First-principles data

We ran harmonic transition-state theory on r2SCAN+rVV10//rev-vdW-DF2 on the reaction IrCp(CO)2* + O* → Ir(cyclo[CCHCHCHCH])(CO)2* + OH* on Ir(100) (remark: the same calculation in rev-vdW-DF2 missed its lab check on barriers; an adsorbate's ring lies on the surface, and has nearly left its metal) and found that its 200 °C forward rate constant per site at unit coverages, log10(k/s⁻¹) is -0.2, its 300 °C forward rate constant per site at unit coverages, log10(k/s⁻¹) is 2.1, its 400 °C forward rate constant per site at unit coverages, log10(k/s⁻¹) is 3.7 and its log10 of the backward rate constant in site⁻¹ s⁻¹ at 300 °C and unit coverages is -4.8.